Simulation summary

Crystal, Symmetry, Case, Theory, Remark, Result
InGaZnO₄ in the amorphous phase, -, "In atom (neighbours O at 2.05, 2.11, 2.12, 2.27 and 2.33 Å; nearest metal Zn at 3.10 Å; 2.47 Å from the defect) at interstitial H (charge 0; as H on metal; nearest metals Zn at 1.8 Å, Zn at 2.4 Å, Ga at 2.4 Å, In at 2.5 Å and In at 2.9 Å)", LAK on r2SCAN geometries, a learned potential made the glass; this form is never the stable one in HSE06, s-projected atomic spin population (PAW sphere) -0.004 electrons; p spin population ρp inside the atom's PAW sphere -0.001 electrons; l = 2 spin population in the atom's PAW augmentation sphere 0.003 electrons
a-SiO₂ (4.1 F/nm²), -, "B atom (in BCl2; bonded to 2 Cl, and to O of the surface) of reacted BCl3 (split into BCl2 (on O) and Cl (on Si)), at a coverage of 0.69/nm²", r2SCAN ΔSCF on r2SCAN+rVV10 geometries, "not checked against measurements; one small patch, and a learned potential made the glass; the surface is metastable, as it has a lower form; other products may be lower", shift in B 1s core ionisation energy relative to boron attached to 3 Cl in BCl₃ gas -0.34 eV; initial-state contribution to the B 1s core-level shift relative to B bonded to 3 Cl in gas-phase BCl₃ 0.07 eV; B 1s final-state shift (screening part only) vs. B bonded to 3 Cl in BCl₃(g) -0.41 eV
the aqueous equilibrium [Cr(H2O)6]³⁺ ⇌ [Cr(OH)(H2O)5]²⁺ + H⁺, -, -, ωB97M-V/SMD//B3LYP-D4 with no outer waters and a literature proton hydration energy, this method missed its lab check; the method's mean absolute error on like measurements is 4.1 log units, "dissociation constant (pKa, 25 °C) -5.8; standard Gibbs energy of reaction (ΔrG°) at 25 °C -32.9 kJ/mol"
dissociation of adsorbed SiBrI into SiI* and Br* on Si-terminated t-WSi₂(112) (tetragonal), -, -, RPBE//rev-vdW-DF2, not checked against measurements, "reaction energy relative to isolated adsorbed species, without coadsorbate interactions -0.48 eV"
gaseous HfF4(thf), -, name: tetrafluoro(tetrahydrofuran)hafnium, ωB97M-V//ωB97X-D3(BJ), not checked against measurements; the ion is at best metastable, vertical detachment energy (VDE) of the anion 1.67 eV
the reaction SiBr* + H* → HBr* + Si* on Si/Ti-terminated C54-TiSi2(131) (axes a < b < c), -, -, harmonic transition-state theory on optB88-vdW//rev-vdW-DF2, the same calculation in rev-vdW-DF2 missed its lab check on barriers; a lower minimum lies just before the saddle; the saddle is mainly another motion than the bond's breaking, "log10 of the forward rate constant in s⁻¹ at 200 °C, per site at unit coverages 5.0; log10 of the forward rate constant in s⁻¹ at 300 °C, per site at unit coverages 6.7; log10 of the forward rate constant in s⁻¹ at 400 °C, per site at unit coverages 7.8"
amorphous TiO₂ with 4.1 OH per 100 Å² of surface, -, "reaction O-H* + MoCl5 → O-MoCl4* + HCl at a full inhibitor layer of trimethoxy(propyl)silane (bound by Si(nPr)(OMe)3 + H* → SiC5H13O2* + CH4O; 2.0 per nm²), less one molecule per cell,, A = 1.46 nm² per cell", rev-vdW-DF2//r2SCAN+rVV10, not checked against measurements; one patch of a glass that a learned potential made, "ETS relative to the separated reactants -0.20 eV; reaction barrier from the adsorbed state 1.12 eV; shift of the transition-state energy by the inhibitor, inhibited less uninhibited surface, each at its best site 0.51 eV; ΔE, separated reactants → adsorbed products -0.92 eV; reaction energy including product desorption, relative to the separated reactants -0.59 eV"
single Ag adatom on clean GaN(10-10), -, no reaction with the surface, r2SCAN+rVV10, this method missed its lab check, "−E_ads, relative to the free atom (positive for stable adsorption) 1.70 eV"
bare Mo(110) slab, -, "MoCl5 adsorbed on a full inhibitor layer of p-toluidine (bound by toluidine → C7H8N* + ½ H2; 2.0 per nm²), A = 1.54 nm² per cell", r2SCAN+rVV10, "not checked against measurements; the adsorbed precursor is ionized, so this holds only at about one per cell", "molecular E_ads, negative for exothermic adsorption -3.11 eV"
(110) face of silicon whose topmost atoms each carry a single hydrogen atom, -, surface Si atom (bonded to H and 3 Si; level with the surface's top heavy atom; one of 12 alike), r2SCAN+rVV10, -, Si–H bond length 1.49 Å; min. Si-Si bond distance 2.34 Å; d_max(Si–Si) 2.35 Å
beta-Si3N4, P63/m, "B on Si's site next to C on N's site, charge -1, spin 1/2, on the N site with 3 Si at a mean 1.73 Å, about Cs symmetry, nucleus: Si with 3 N at 1.74 to 1.76 Å and 1 C at 1.82 Å, 1.82 Å from the atom with the most spin, mean of 2 alike", r2SCAN on HSE06 geometries, -, Voronoi spin population of the atom 0.024 electrons
"fluorinated monoclinic ZrO2(-111), with 18.0 F per nm²", -, "etch step *ZrF4 + *O + HF(g) + HF(g) → *ZrF4-F + *O-H + HF(g) (HF splitting its H-F bond over ZrF4 and O, with a second HF as the proton's relay), at a site with one Zr that starts bonded to O at 1.97, O at 1.99, O at 2.24, F at 2.02, F at 2.07, F at 2.16 and F at 2.36 Å, 1.33 nm² cell", rev-vdW-DF2//r2SCAN+rVV10, "not checked against measurements; the surface is metastable, as it has a lower form", "activation energy Ea with respect to the adsorbed reactant state 1.20 eV; TS energy relative to isolated reactants 0.10 eV; reverse barrier from the adsorbed products 0.01 eV; ΔE_overall (maximum of later-state minus earlier-state energy, incl. desorption) 1.66 eV"
Σ49 (9-14)[11-2] symmetric tilt grain boundary in fcc Al, -, -, r2SCAN meta-GGA, not checked against measurements, work of separation 1.60 J m-2
gas-phase reaction Nb(SiMe3)F4 → NbF4 + SiMe3, -, -, CCSD(T)//PBE0-D3(BJ), not checked against measurements, DH_298 (bond dissociation enthalpy) 202.2 kJ/mol
monoclinic (P21/c) Hf0.5Zr0.5O2 with Ce on 12.5% of the cation sites, -, "clamped to the polar phase's (001) plane at +2% biaxial strain, in its own lowest orientation, one quasi-random Hf14Zr14Ce4O64 cell", r2SCAN meta-GGA, not checked against measurements, "average clamped static dielectric constant 20.8; εzz(0) at fixed strain, z along the film normal, long and twofold axes perpendicular to z 23.4; mean electronic dielectric constant 4.93; smallest eigenvalue of the static εr tensor at zero strain change 18.0; median principal value of the static relative permittivity tensor, constant strain 21.1; largest principal static dielectric constant at fixed strain 23.4"
CH3 adsorbed on Al/Ni-terminated NiAl(110) precovered with 6.4 CH per nm², -, 0.94 nm² cell, rev-vdW-DF2, the layer rearranges into a lower form than its reference, Bader net charge Q_ads -0.50 e; work-function difference between the surface with and without the adsorbate -0.25 eV; upper end of the adsorbate's harmonic vibrational spectrum 2983 cm-1